First-principles data

Task: estimate the PBEsol + defect scattering theory result for niobium trialuminide (Al3Nb) (I4/mmm, No. 139) (D0_22 structure) (remark: not checked against measurements; only the initial slope, as a whole at.% may add far less; may not be converged with the cell's size).
Answer: residual resistivity per at.% of excess Nb (dilute limit, with Nb on Al's site as the compensating defect, at the 2b Al site) 144 μΩ cm